Computed values

formula & space group & theory & bulk modulus [GPa] \\
\hline
CsKCa2As2 & P4mm & PET-OMAD-S+D3(BJ) (machine-learned potential) & 25 \\